Simulation summary

- CHCCHC* dissociation to 2 CHC* on Ir(100): harmonic transition-state theory on rev-vdW-DF2 (remark: this method missed its lab check on barriers) log10(kf/s⁻¹) at 200 °C -0.3, log10(kf/s⁻¹) at 300 °C 2.1, log10(kf/s⁻¹) at 400 °C 3.9, base-10 logarithm of the per-site reverse rate constant in s⁻¹ at 300 °C and unit coverages -1.1
- dissociation of Ru(acac)3* into Ru(acac)2* and acac* on Ru(10-15) with 10.6 preadsorbed B atoms per nm², 1.69 nm² cell, acac: acetylacetonate: harmonic transition-state theory on RPBE//rev-vdW-DF2 (remark: the surface itself rearranges; the program warned about an electronic state; the search may have missed a lower arrangement of the layer; DFT didn't follow the whole path; may be too fast, as any rise to the separated fragments isn't counted) log10(kf/s⁻¹) at 200 °C 5.3, log10(kf/s⁻¹) at 300 °C 6.8, log10(kf/s⁻¹) at 400 °C 7.9
- reaction Rh(cod)(Cp)* → Rh(cyclo[CCH2CH2CHCHCH2CH2CH])(Cp)* + H* on Rh(211) precovered with 1.1 (Cp) per nm², 1.78 nm² cell, cod: 1,5-cyclooctadiene: harmonic transition-state theory on rev-vdW-DF2 (remark: this method missed its lab check on clean surfaces' barriers; an adsorbate's ring lies on the surface, and has nearly left its metal; may be too fast, as any rise to the separated fragments isn't counted) log10(kf/s⁻¹) at 200 °C 6.1, log10(kf/s⁻¹) at 300 °C 7.3, log10(kf/s⁻¹) at 400 °C 8.2